compound & system & functional & remark & mean ICOHP of the intact back bonds to S before the modification (surface Mo bonded to 1 O of the added atoms) [eV] & mean ICOHP of the intact back bonds to S after the modification (surface Mo bonded to 1 O of the added atoms) [eV] \\
\hline
monolayer MoS$_{2}$ with 5.7 S per nm² replaced by O & 1.40 nm² slab cell & r2SCAN+rVV10 & from a provisional projection & -3.46 & -3.38 \\